AgCu6In (space group No. 187), neutral O in an interstitial position, 24-atom supercell, referenced to the pure elements by hybrid DFT (HSE06) (remark: doubtful: it includes the strain energy of another functional's geometry) => formation energy 0.13 eV
SrRuSi3 (space group I4mm), (100) surface, 4.2 Å film by hybrid DFT (HSE06) => N(E) within ~0.2 eV of EF 0.534 states/eV per atom
Ti2PtNiAl2 (space group No. 187) by DFT (PBEsol) (remark: without LO-TO splitting) => highest Γ-point phonon frequency 362 cm^-1
(100)-oriented AlHfNbO6 surface (space group No. 102), d_slab = 4.7 Å by DFT (r2SCAN) => surface energy σ 1.22 J/m2
(010)-oriented TaAu5 surface (space group No. 38), d_slab = 5.6 Å by hybrid DFT (HSE06) (remark: doubtful: the cells may differ in a second way, such as a distortion that only some of them made, so their differences needn't come from the stated change) => N(E) within ~0.2 eV of EF 0.398 states/eV per atom
CsCl-type PdAl by LDA+SOC => N(E) within ~0.4 eV of EF 0.333 states/eV per atom
PbTi3O7 (space group P21/m), Ta substituting for Ti (site 3 of 3), 1 in 12 by r²SCAN+rVV10 => calculated largest gap near EF 2.466 eV, calculated HOMO-LUMO gap 0.000 eV
CaYPt4In2 (space group No. 187) by DFT (PBEsol) (remark: without LO-TO splitting) => highest Γ-point phonon frequency 222 cm^-1